Relaxed structures from a DFT study of these cases:
- an O vacancy with 2 N in place of 2 O beside it near the interface of Al2O3 on cation-terminated In0.5Ga0.5As(001)
- an O vacancy near the interface of Al2O3 on cation-terminated In0.5Ga0.5As(001)

They can include metastable forms and reference structures, such as a clean host or a free molecule. Learned potentials proposed many of the starting structures, and made any amorphous part.

A periodic cell (Al58As48Ga28H2In28N2O95, charge -2), relaxed in r2SCAN:
261
Lattice="11.849 0 0 0 11.7451 0 0.4268 0.5867 31.418" pbc="T T T"
In 6.547 5.595 0.035
In 0.448 0.11 0.063
Ga 9.107 3.112 0.103
O 7.876 10.594 0.105
Ga 2.67 3.286 0.232
In 11.453 6.592 0.295
In 6.143 0.069 0.434
Ga 8.977 9.272 0.828
Ga 2.914 9.188 0.871
As 4.392 4.72 1.51
As 7.659 1.803 1.661
As 10.269 4.694 1.66
As 7.55 7.457 1.737
As 1.688 1.656 1.819
As 1.567 7.472 1.835
As 10.55 10.765 1.882
As 4.447 10.635 2.004
In 0.066 3.207 3.13
In 5.935 3.26 3.092
Ga 9.035 0.354 3.231
Ga 3.126 6.074 3.189
Ga 8.899 6.068 3.247
In 6.018 8.954 3.282
In 0.088 9.11 3.329
Ga 3.022 0.342 3.396
As 1.712 4.627 4.624
As 7.657 10.526 4.617
As 4.478 1.784 4.721
As 10.329 1.824 4.711
As 7.539 4.624 4.692
As 4.357 7.58 4.724
As 10.314 7.555 4.678
As 1.703 10.541 4.791
In 6.062 0.227 6.139
In 0.119 6.109 6.126
Ga 8.973 9.061 6.142
In 11.91 0.303 6.183
Ga 3.057 3.211 6.165
Ga 8.946 3.216 6.188
In 5.996 6.129 6.188
Ga 3.046 9.068 6.231
As 7.62 1.713 7.631
As 1.691 1.757 7.63
As 4.403 4.657 7.64
As 10.352 4.664 7.612
As 1.673 7.583 7.637
As 7.602 7.621 7.623
As 4.451 10.534 7.627
As 10.321 10.532 7.608
Ga 8.98 0.248 9.115
Ga 3.075 0.272 9.077
In 6.02 3.187 9.107
In 11.928 3.2 9.141
Ga 3.045 6.12 9.109
Ga 8.993 6.141 9.076
In 11.901 9.055 9.096
In 6.005 9.06 9.15
As 7.641 4.67 10.529
As 1.689 10.534 10.483
As 4.43 1.724 10.558
As 10.347 1.698 10.589
As 1.671 4.7 10.579
As 4.428 7.533 10.579
As 10.336 7.57 10.57
As 7.612 10.541 10.579
In 11.992 0.225 12.043
Ga 3.072 3.229 12.008
Ga 8.985 3.215 12.047
Ga 2.998 9.027 11.953
Ga 8.943 9.021 12.037
In 6.06 0.305 12.078
In 6.074 6.089 12.091
In 11.942 6.151 12.124
As 4.37 10.492 13.329
As 1.699 1.791 13.436
As 10.373 10.452 13.424
As 7.608 1.831 13.545
As 4.433 4.644 13.513
As 10.35 4.646 13.55
As 7.631 7.576 13.567
As 1.666 7.68 13.552
Ga 3.071 11.992 14.775
Ga 9.074 12.014 14.813
In 5.887 9.077 14.902
In 12.042 3.265 15.045
Ga 3.052 6.156 14.965
Ga 8.998 6.067 15.101
In 11.755 8.967 15.115
In 5.903 3.179 15.162
As 7.682 10.518 16.102
As 1.545 10.717 16.221
As 4.693 1.157 16.353
As 10.436 1.632 16.359
As 2.043 4.49 16.405
As 4.464 7.583 16.512
As 7.525 4.698 16.563
As 10.344 7.429 16.745
Ga 2.787 9.074 17.503
Ga 8.994 3.052 17.732
In 0.595 6.01 17.873
In 6.756 6.965 17.909
Ga 8.505 8.982 17.864
In 0.351 0.518 18.04
Ga 3.389 2.044 18.107
O 1.486 7.878 18.201
In 6.707 11.641 18.233
O 1.562 2.187 18.59
O 8.086 1.71 18.717
H 9.893 3.869 18.726
O 4.506 3.275 18.958
O 2.509 10.054 19.125
N 8.449 10.319 19.246
O 3.497 5.941 19.564
O 3.732 0.945 19.66
O 0.743 4.796 19.717
Al 4.815 4.851 19.676
Al 1.154 8.735 19.695
N 5.547 10.512 19.662
O 6.187 6.03 19.761
O 11.35 9.415 19.851
Al 1.216 3.124 20.04
Al 3.801 10.935 20.034
O 11.484 11.875 19.96
Al 10.069 10.71 20.082
Al 8.269 1.775 20.456
Al 4.491 2.316 20.62
O 11.951 7.259 20.615
Al 7.058 10.063 20.567
O 11.533 2.628 20.808
O 6.546 1.882 20.9
Al 3.213 6.843 20.965
O 2.383 8.353 20.979
O 2.688 3.136 21.119
O 9.465 0.663 21.21
O 5.187 3.967 21.206
Al 0.518 5.713 21.18
O 8.67 3.329 21.345
Al 6.275 6.815 21.363
O 7.181 8.381 21.357
Al 10.98 8.527 21.43
Al 11.403 0.947 21.619
O 9.589 9.778 21.606
O 3.112 10.737 21.804
Al 10.384 3.435 21.903
Al 6.854 3.711 21.868
O 2.153 5.772 22.023
O 4.623 6.967 22.021
O 7.256 11.257 21.969
O 4.449 1.247 22.145
O 11.038 5.058 22.186
O 1.26 1.05 22.335
O 7.037 5.505 22.337
Al 6.16 0.904 22.452
Al 2.905 4.179 22.528
O 9.893 7.493 22.494
O 0.378 9.185 22.546
Al 2.202 9.32 22.472
Al 8.483 8.612 22.626
Al 2.926 0.528 22.701
Al 9.033 11.361 22.783
O 10.912 11.545 23.086
O 10.985 2.402 23.225
O 6.666 2.649 23.252
Al 10.334 6.109 23.472
O 1.518 3.816 23.647
O 4.17 4.772 23.604
Al 3.826 6.609 23.729
O 2.914 8.158 23.666
Al 1.028 2.099 23.779
O 8.814 1.088 23.897
O 7.612 7.677 23.94
O 8.655 9.934 23.859
Al 11.861 10.313 23.879
Al 7.388 5.96 24.01
O 9.044 5.181 24.228
O 1.805 10.371 24.176
O 2.81 1.404 24.28
O 6.197 12.18 24.313
O 11.771 6.433 24.467
Al 7.338 1.754 24.552
Al 10.303 1.616 24.819
Al 1.154 5.162 24.782
O 5.225 6.767 24.787
Al 2.422 9.011 25.137
O 12.088 1.423 25.196
Al 5.043 4.767 25.202
O 6.835 4.788 25.204
Al 8.185 8.908 25.207
O 2.659 5.904 25.262
O 11.061 9.573 25.276
O 6.354 9.528 25.436
O 9.502 7.568 25.617
Al 8.565 4.112 25.685
Al 3.708 1.516 25.812
O 10.242 3.311 25.768
Al 11.424 7.805 25.755
Al 6.074 11.228 25.795
O 4.629 3.093 25.914
Al 5.398 8.135 25.917
O 7.833 2.495 26.031
O 9.754 12.216 26.24
O 1.017 4.316 26.336
O 1.277 8.303 26.258
O 3.746 8.758 26.267
O 4.578 11.846 26.471
Al 10.289 10.497 26.72
Al 0.747 1.042 26.809
O 8.603 9.676 26.784
O 4.556 5.378 26.932
Al 2.64 5.1 27.017
O 2.404 1.504 27.066
Al 11.401 3.642 27.088
Al 9.411 6.618 27.089
O 11.173 6.554 27.078
O 6.586 7.457 27.108
O 12.103 11.179 27.09
O 8.755 5.003 27.244
O 6.944 12.028 27.172
Al 8.467 1.244 27.323
Al 2.618 8.084 27.627
Al 4.88 3.67 27.69
O 11.557 2.045 27.859
O 1.946 6.431 28.009
Al 7.65 8.788 28.093
O 3.122 3.798 28.188
Al 5.614 6.319 28.155
O 10.851 9.415 28.224
Al 5.431 12.12 28.315
O 4.929 2.095 28.419
O 8.822 2.622 28.517
O 6.297 4.593 28.467
Al 12.136 6.171 28.47
O 8.886 7.411 28.511
O 4.179 7.551 28.453
O 6.105 9.683 28.514
Al 12.222 10.405 28.637
Al 3.091 1.951 28.709
Al 8.035 4.182 28.711
O 11.734 4.466 28.696
O 1.972 9.519 28.715
O 9.236 11.999 28.776
O 3.731 11.892 29.097
Al 10.542 1.385 29.207
Al 10.027 8.441 29.481
Al 5.208 8.546 29.474
O 8.474 9.46 29.567
O 11.46 7.151 29.701
O 11.73 11.753 29.734
O 6.202 7.089 29.771
Al 3.048 10.48 29.763
Al 8.064 11.124 29.761
O 6.53 12.042 29.802
O 1.732 2.104 29.881
Al 0.641 3.5 30.008
O 8.343 4.71 30.425
O 10.894 2.641 30.562
O 4.19 9.387 30.604
H 4.134 3.229 30.674
O 1.497 4.619 31.048
O 10.496 8.8 31.195
O 2.16 10.804 31.244

A periodic cell (Al58As48Ga28H2In28N2O95, charge -1, net moment 1 μB), relaxed in r2SCAN:
261
Lattice="11.849 0 0 0 11.7451 0 0.4268 0.5867 31.418" pbc="T T T"
In 6.539 5.626 0.035
In 0.454 0.122 0.074
Ga 9.098 3.131 0.099
O 7.893 10.621 0.11
Ga 2.67 3.303 0.233
In 11.442 6.619 0.291
In 6.148 0.083 0.442
Ga 8.983 9.294 0.839
Ga 2.918 9.197 0.874
As 4.401 4.73 1.517
As 7.668 1.815 1.669
As 10.277 4.707 1.658
As 7.561 7.474 1.746
As 1.703 1.67 1.827
As 1.573 7.478 1.835
As 10.563 10.777 1.896
As 4.458 10.639 2.01
In 0.079 3.224 3.131
In 5.95 3.274 3.098
Ga 9.049 0.368 3.242
Ga 3.137 6.085 3.195
Ga 8.914 6.078 3.25
In 6.034 8.968 3.295
In 0.106 9.117 3.337
Ga 3.039 0.352 3.402
As 1.731 4.633 4.638
As 7.679 10.534 4.636
As 4.499 1.792 4.73
As 10.352 1.835 4.721
As 7.561 4.631 4.702
As 4.376 7.585 4.736
As 10.335 7.561 4.688
As 1.726 10.547 4.8
In 0.142 6.118 6.137
In 6.083 0.24 6.152
In 0.086 0.31 6.188
Ga 3.081 3.215 6.176
Ga 8.97 3.224 6.197
In 6.02 6.136 6.194
Ga 3.07 9.074 6.24
Ga 9.001 9.065 6.155
As 7.649 1.719 7.65
As 1.719 1.754 7.647
As 10.379 4.669 7.629
As 7.633 7.617 7.64
As 4.476 10.54 7.642
As 10.357 10.534 7.624
As 4.435 4.66 7.655
As 1.703 7.586 7.654
Ga 9.015 0.249 9.122
Ga 3.1 0.27 9.095
In 6.055 3.197 9.123
In 11.958 3.202 9.146
Ga 3.078 6.122 9.118
Ga 9.025 6.14 9.097
In 11.941 9.061 9.115
In 6.037 9.066 9.15
As 1.725 10.533 10.528
As 4.466 1.724 10.573
As 10.383 1.695 10.605
As 1.705 4.696 10.591
As 7.677 4.669 10.567
As 4.465 7.54 10.591
As 10.371 7.576 10.593
As 7.648 10.538 10.589
Ga 3.105 3.223 12.012
Ga 3.048 9.02 11.982
In 0.164 0.226 12.072
In 6.097 0.302 12.076
Ga 9.027 3.197 12.069
In 6.112 6.116 12.104
In 11.98 6.147 12.128
Ga 8.978 9.027 12.051
As 4.451 10.471 13.368
As 1.743 1.785 13.461
As 4.468 4.655 13.51
As 10.388 10.453 13.468
As 7.653 1.791 13.577
As 10.397 4.634 13.563
As 7.68 7.588 13.606
As 1.709 7.666 13.574
Ga 3.101 11.948 14.763
Ga 9.117 12.001 14.895
Ga 3.095 6.142 14.976
In 5.966 9.08 14.978
In 5.977 3.217 15.115
In 0.235 3.263 15.064
Ga 9.05 6.053 15.102
In 11.8 8.959 15.115
As 1.582 10.713 16.229
As 4.653 1.277 16.336
As 7.722 10.547 16.293
As 10.473 1.64 16.401
As 2.085 4.487 16.428
As 4.495 7.585 16.539
As 7.575 4.684 16.567
As 10.406 7.4 16.738
Ga 2.814 9.077 17.521
Ga 8.977 3.006 17.761
In 0.654 6.007 17.905
In 6.752 6.898 17.905
Ga 8.566 8.826 17.864
In 0.397 0.514 18.048
Ga 3.355 2.133 18.108
In 6.358 11.832 18.133
O 1.501 7.894 18.205
O 1.543 2.221 18.6
O 8.007 1.658 18.699
H 9.824 3.795 18.815
O 4.511 3.305 18.964
O 2.503 10.075 19.129
N 8.541 10.159 19.257
O 3.729 0.976 19.632
O 3.468 5.96 19.571
N 5.52 10.559 19.623
O 0.726 4.808 19.731
Al 4.788 4.875 19.698
Al 1.16 8.752 19.696
O 6.166 6.042 19.77
O 11.375 9.449 19.859
Al 3.769 10.97 20.047
O 11.534 11.911 19.975
Al 1.195 3.139 20.061
Al 10.135 10.762 20.1
Al 8.216 1.767 20.441
Al 7.014 10.095 20.533
Al 4.482 2.334 20.63
O 11.933 7.267 20.594
O 11.509 2.652 20.815
O 6.493 1.894 20.883
Al 3.186 6.851 20.981
O 2.37 8.368 20.983
O 9.445 0.646 21.145
O 2.675 3.154 21.121
O 5.162 3.987 21.223
Al 0.487 5.726 21.192
O 8.635 3.315 21.341
O 7.139 8.415 21.327
Al 6.248 6.834 21.371
Al 10.966 8.529 21.415
O 9.543 9.774 21.54
Al 11.407 0.983 21.636
O 3.09 10.753 21.8
Al 10.349 3.45 21.906
Al 6.832 3.734 21.876
O 7.236 11.285 21.923
O 2.122 5.784 22.029
O 4.599 6.976 22.027
O 4.42 1.246 22.143
O 10.999 5.075 22.188
O 1.253 1.076 22.347
O 7.018 5.524 22.336
Al 6.131 0.92 22.454
Al 2.883 4.194 22.538
O 9.868 7.509 22.473
O 0.354 9.181 22.546
Al 2.18 9.333 22.475
Al 8.451 8.621 22.598
Al 2.905 0.531 22.728
Al 9.013 11.378 22.758
O 10.894 11.53 23.022
O 10.961 2.4 23.214
O 6.646 2.646 23.24
Al 10.3 6.136 23.479
O 1.492 3.834 23.65
O 4.149 4.784 23.613
O 2.898 8.178 23.666
Al 1.021 2.117 23.795
Al 3.801 6.623 23.752
O 8.641 9.947 23.818
O 8.808 1.096 23.871
O 7.592 7.697 23.914
Al 11.838 10.325 23.865
Al 7.348 5.984 24.018
O 9.012 5.201 24.225
O 1.788 10.393 24.156
O 2.794 1.422 24.293
O 6.195 12.178 24.3
Al 7.332 1.757 24.54
O 11.749 6.456 24.459
Al 10.276 1.649 24.833
Al 1.131 5.187 24.785
O 5.222 6.783 24.782
Al 2.406 9.037 25.135
O 12.063 1.427 25.19
Al 5.025 4.769 25.208
O 6.812 4.794 25.201
Al 8.173 8.931 25.185
O 2.638 5.932 25.256
O 11.038 9.598 25.265
O 6.345 9.543 25.421
O 9.483 7.585 25.596
Al 8.546 4.133 25.684
Al 3.695 1.529 25.827
O 10.233 3.339 25.763
Al 11.407 7.828 25.751
Al 6.063 11.241 25.797
O 4.616 3.103 25.919
Al 5.386 8.155 25.916
O 7.833 2.505 26.006
O 9.732 0.494 26.233
O 1.003 4.335 26.335
O 1.258 8.332 26.252
O 3.732 8.775 26.26
O 4.564 11.854 26.464
Al 10.273 10.521 26.719
Al 0.73 1.058 26.808
O 8.588 9.699 26.764
O 4.534 5.392 26.926
Al 2.624 5.116 27.022
O 2.386 1.516 27.07
Al 11.387 3.664 27.094
Al 9.39 6.642 27.078
O 11.153 6.576 27.07
O 6.571 7.473 27.101
O 12.084 11.195 27.088
O 8.732 5.028 27.239
O 6.932 12.05 27.169
Al 8.451 1.271 27.328
Al 2.604 8.102 27.625
Al 4.863 3.684 27.699
O 11.539 2.062 27.854
O 1.926 6.452 28.002
Al 7.63 8.817 28.08
O 3.105 3.811 28.189
Al 5.597 6.339 28.153
O 10.833 9.435 28.216
Al 5.425 12.126 28.324
O 4.914 2.104 28.417
O 4.165 7.567 28.447
O 8.774 2.65 28.506
O 6.273 4.617 28.47
Al 12.116 6.193 28.466
O 8.868 7.44 28.498
O 6.075 9.707 28.485
Al 12.212 10.414 28.632
Al 3.078 1.96 28.714
Al 8.011 4.21 28.714
O 11.726 4.486 28.697
O 1.961 9.534 28.713
O 9.239 12.027 28.775
O 3.72 11.904 29.099
Al 10.563 1.383 29.217
Al 10.006 8.463 29.476
Al 5.196 8.568 29.464
O 8.452 9.488 29.553
O 11.44 7.172 29.698
O 11.736 11.76 29.738
O 6.193 7.115 29.766
Al 3.035 10.493 29.767
Al 8.073 11.154 29.769
O 6.529 12.052 29.807
O 1.718 2.117 29.884
Al 0.635 3.52 30.013
O 8.331 4.735 30.427
O 10.885 2.656 30.557
O 4.184 9.403 30.601
H 4.131 3.251 30.668
O 1.495 4.633 31.054
O 10.484 8.826 31.187
O 2.159 10.814 31.255

A periodic cell (Al58As48Ga28H2In28N2O95, charge -1, net moment 1 μB), relaxed in r2SCAN:
261
Lattice="11.849 0 0 0 11.7451 0 0.4268 0.5867 31.418" pbc="T T T"
In 6.552 5.582 0.03
In 0.447 0.09 0.063
Ga 9.111 3.095 0.097
O 7.905 10.594 0.087
Ga 2.67 3.268 0.221
In 11.453 6.59 0.292
In 6.16 0.056 0.416
Ga 8.991 9.268 0.823
Ga 2.926 9.179 0.878
As 4.398 4.707 1.509
As 7.667 1.79 1.663
As 10.279 4.685 1.655
As 7.562 7.454 1.733
As 1.696 1.646 1.817
As 1.575 7.463 1.839
As 10.559 10.757 1.893
As 4.466 10.631 2
In 0.085 3.209 3.125
In 5.951 3.258 3.089
Ga 9.047 0.352 3.238
Ga 3.141 6.07 3.19
Ga 8.916 6.066 3.241
In 6.039 8.956 3.282
In 0.106 9.105 3.334
Ga 3.042 0.343 3.39
As 1.727 4.626 4.635
As 7.671 10.528 4.635
As 4.493 1.787 4.724
As 10.349 1.829 4.714
As 7.558 4.626 4.693
As 4.375 7.584 4.727
As 10.328 7.556 4.683
As 1.724 10.544 4.791
In 6.074 0.24 6.147
In 0.138 6.117 6.13
Ga 8.999 9.066 6.149
In 0.086 0.31 6.179
Ga 3.08 3.215 6.171
Ga 8.971 3.228 6.187
In 6.022 6.138 6.183
Ga 3.07 9.077 6.231
As 7.641 1.731 7.634
As 1.716 1.757 7.643
As 4.432 4.67 7.646
As 10.372 4.679 7.629
As 1.696 7.595 7.642
As 7.628 7.625 7.635
As 4.464 10.547 7.645
As 10.353 10.542 7.617
Ga 3.089 0.279 9.103
Ga 9.004 0.266 9.103
In 6.06 3.217 9.111
In 11.961 3.213 9.137
Ga 3.078 6.141 9.103
Ga 9.021 6.159 9.098
In 6.038 9.08 9.146
In 11.94 9.073 9.105
As 1.704 10.546 10.541
As 4.474 1.742 10.56
As 10.364 1.72 10.583
As 1.708 4.719 10.576
As 7.659 4.702 10.571
As 4.454 7.563 10.584
As 10.365 7.604 10.594
As 7.644 10.564 10.579
Ga 3.123 3.255 11.984
Ga 3.049 9.043 11.988
Ga 8.973 9.067 12.049
In 11.95 0.229 12.063
In 6.094 0.323 12.075
Ga 9.024 3.233 12.051
In 6.096 6.158 12.113
In 11.984 6.17 12.11
As 1.739 1.791 13.373
As 4.456 10.494 13.375
As 4.492 4.652 13.526
As 10.384 4.68 13.543
As 10.334 10.492 13.515
As 7.68 1.804 13.557
As 1.714 7.674 13.575
As 7.656 7.656 13.601
Ga 3.076 11.988 14.715
Ga 9.063 0.293 14.987
In 12.041 3.192 14.951
Ga 3.179 6.202 14.957
In 5.994 9.167 15.03
In 6.071 3.224 15.11
Ga 9.025 6.127 15.067
In 11.818 9.01 15.102
As 1.626 10.718 16.228
As 4.47 1.471 16.29
As 1.852 4.676 16.347
As 10.556 1.635 16.402
As 4.504 7.609 16.547
As 7.533 10.775 16.463
As 7.631 4.748 16.554
As 10.338 7.519 16.694
Ga 2.767 9.028 17.539
Ga 3.062 2.919 17.593
Ga 9.293 3.276 17.711
Ga 8.476 8.922 17.843
In 6.758 6.926 17.911
In 0.38 6.043 18.005
In 0.506 0.501 18.081
O 1.453 7.852 18.215
In 5.651 11.779 18.2
H 10.326 4.328 18.326
O 1.567 2.27 18.58
O 8.479 2.056 18.756
O 4.34 3.367 18.86
O 2.427 10.038 19.15
N 8.539 10.166 19.286
O 3.887 0.802 19.579
O 3.491 5.978 19.566
Al 4.796 4.871 19.666
O 6.182 6.019 19.75
Al 1.139 8.725 19.71
N 5.417 10.284 19.653
O 0.753 4.814 19.757
O 11.361 9.43 19.873
O 11.573 11.898 19.982
Al 1.17 3.13 20.054
Al 3.714 10.844 20.128
Al 10.144 10.764 20.114
Al 8.393 1.839 20.434
Al 4.305 2.298 20.49
Al 6.998 10.046 20.516
O 11.913 7.237 20.582
O 6.672 1.844 20.843
O 11.503 2.643 20.825
Al 3.208 6.848 20.983
O 2.351 8.344 21.008
O 2.656 3.112 21.104
O 5.179 3.872 21.1
O 9.493 0.606 21.174
Al 0.519 5.724 21.226
O 7.167 8.362 21.311
O 8.711 3.349 21.416
Al 6.263 6.797 21.36
Al 10.948 8.508 21.421
O 9.547 9.755 21.556
Al 11.414 0.961 21.659
Al 6.844 3.65 21.811
O 3.075 10.71 21.86
O 7.216 11.211 21.91
Al 10.397 3.457 21.968
O 2.157 5.759 22.036
O 4.617 6.956 22.028
O 4.433 1.251 22.068
O 11.06 5.071 22.24
O 1.274 1.049 22.344
O 6.995 5.456 22.305
Al 6.158 0.911 22.368
Al 2.894 4.15 22.533
O 9.867 7.476 22.477
Al 2.155 9.291 22.52
Al 8.445 8.585 22.596
O 0.335 9.137 22.563
Al 2.944 0.533 22.71
Al 9.005 11.331 22.756
O 10.901 11.504 23.07
O 10.997 2.354 23.227
O 6.626 2.614 23.209
Al 10.31 6.128 23.512
O 1.509 3.791 23.644
O 4.174 4.739 23.581
Al 3.808 6.576 23.738
O 2.892 8.124 23.684
Al 1.04 2.071 23.807
O 8.635 9.9 23.827
O 8.801 1.062 23.855
O 7.59 7.633 23.902
Al 11.825 10.274 23.895
Al 7.37 5.91 23.977
O 9.03 5.141 24.207
O 1.766 10.321 24.194
O 2.82 1.387 24.284
O 6.182 12.142 24.266
Al 7.314 1.723 24.507
O 11.77 6.427 24.481
Al 10.287 1.576 24.816
Al 1.14 5.14 24.785
O 5.209 6.732 24.789
O 12.08 1.378 25.198
Al 5.033 4.739 25.199
O 6.822 4.752 25.185
Al 8.17 8.869 25.183
Al 2.406 8.977 25.161
O 2.656 5.862 25.253
O 11.031 9.538 25.289
O 6.343 9.489 25.413
O 9.486 7.513 25.581
Al 8.55 4.076 25.67
Al 3.712 1.488 25.822
O 10.232 3.275 25.755
Al 11.416 7.782 25.775
Al 6.065 11.198 25.758
O 4.622 3.068 25.909
Al 5.385 8.104 25.915
O 7.823 2.453 25.989
O 9.734 12.178 26.214
O 1.003 4.284 26.33
O 1.262 8.275 26.282
O 3.734 8.72 26.281
O 4.571 11.804 26.45
Al 10.265 10.468 26.731
Al 0.739 1.003 26.814
O 8.588 9.628 26.766
O 4.543 5.347 26.933
Al 2.631 5.063 27.021
O 2.396 1.467 27.061
Al 11.387 3.607 27.083
O 11.15 6.528 27.082
Al 9.388 6.584 27.075
O 6.567 7.425 27.105
O 12.083 11.145 27.098
O 6.936 11.989 27.145
O 8.739 4.966 27.23
Al 8.45 1.214 27.299
Al 2.606 8.048 27.647
Al 4.873 3.637 27.69
O 11.544 2.011 27.853
O 1.929 6.392 28.009
Al 7.627 8.757 28.083
O 3.114 3.758 28.186
Al 5.6 6.29 28.16
O 10.833 9.381 28.222
Al 5.43 12.068 28.299
O 4.924 2.05 28.398
O 8.792 2.585 28.498
O 6.284 4.564 28.469
Al 12.117 6.137 28.471
O 8.868 7.381 28.497
O 4.163 7.514 28.472
O 6.079 9.659 28.494
Al 12.206 10.367 28.644
Al 3.089 1.909 28.705
Al 8.022 4.151 28.706
O 11.722 4.431 28.688
O 1.957 9.484 28.731
O 9.24 11.959 28.743
O 3.727 11.854 29.086
Al 10.539 1.345 29.203
Al 10.006 8.407 29.476
Al 5.199 8.522 29.474
O 8.451 9.428 29.558
O 11.439 7.116 29.703
Al 8.072 11.099 29.747
O 11.72 11.72 29.741
O 6.204 7.071 29.767
Al 3.039 10.452 29.768
O 6.536 12.01 29.787
O 1.728 2.069 29.877
Al 0.637 3.468 29.999
O 8.342 4.684 30.418
O 10.886 2.611 30.553
O 4.189 9.366 30.609
H 4.142 3.219 30.666
O 1.494 4.589 31.036
O 10.497 8.793 31.182
O 2.166 10.79 31.254
